Calculated properties

Calculations on monoclinic AlMg2Ge2P5 (No. 4) with r²SCAN yield a shear modulus of 37 GPa and a Young's modulus of 96 GPa.
With r²SCAN, we obtain for orthorhombic W5V9Se24 (No. 25) a shear modulus of 44 GPa and a Young's modulus of 105 GPa.